Simulation summary

compound & symmetry & theory & remark & result \\
\hline
B1 Ge1 Li1 O4 & I-4 & r2SCAN & without LO-TO splitting & highest phonon wavenumber at q = 0 (without LO–TO splitting) 924 cm-1 \\
Ag1 Al1 P2 S6 & Fdd2 & r2SCAN & signs depend on the cell's orientation & electro-optic tensor element r13 5.36 pm/V; electro-optic tensor element r33 -2.48 pm/V; electro-optic tensor element r51 2.37 pm/V; electro-optic tensor element r23 -1.23 pm/V; electro-optic tensor element r42 0.45 pm/V \\